Within r2SCAN+rVV10, magnesium trifluoromethanesulfonate (R-3, #148) is found to have a shear modulus of 14.1 GPa, a Young modulus of 33.2 GPa, a Poisson ratio of 0.18, a crystal density of 2.50 g/cm3, a bulk modulus of elasticity of 16.8 GPa and a universal anisotropy index (5G_V/G_R + K_V/K_R − 6) of 0.68. Cs2(N3)Cl (P4/mbm, #127) was studied in r2SCAN+rVV10 shifted to the HSE06 gap, where its refractive index in the long-wavelength limit equals 1.73, its electronic part of the relative permittivity (ε_el) equals 2.98, its n(589 nm) equals 1.76, its birefringence in the long-wavelength limit equals 0.178, its birefringence at 589 nm equals 0.198 and its ν_d equals 35. Within DFT (r2SCAN), TiCrGe (P-62m) is found to have an interband ε_2 averaged over 800–2500 nm of 23. Within DFT (r2SCAN), Pd2GaAl2 (P-3m1, #164) is found to have a width of the hyperbolic region of 0.00 eV and an interband ε_2 averaged over 800–2500 nm of 13.